DFT results

r2SCAN predicts that HfNi2Si2 [I4/mmm] has a volume of 13 Å³ per atom.

PET-OMat-S (machine-learned potential) gives the Ta-Ni-Pd compound TaNiPd [Pmmn] a volume of 15 Å³ per atom.

PBEsol predicts that barium osmium phosphide (Ba2OsP2) [I4/mmm] (at 3 GPa) (remark: doubtful: the average over energy may be far from the value at the Fermi level itself, and can even change the other way) has a density of states within about 0.2 eV of the Fermi level of 0.468 states/eV per atom and a spin polarisation near the Fermi level of -30.69 %.

SevenNet-0 (machine-learned potential) gives the Lu-Pt-Al compound LuPt2Al2 [P4/nmm] a lowest optical phonon at the zone centre (negative if imaginary) of 28.40 cm⁻¹.